Calculated properties

## ordered AlSb0.5As0.5 (P-4m2), nickel replacing aluminum (Ni_Al), atomically ordered alloy
r²SCAN+rVV10 results
remark: this charge state isn't settled
nearest-neighbor Ni-As distance (charge state +1): 2.35 Å
Ni off-site displacement, q = +1: 0.16 Å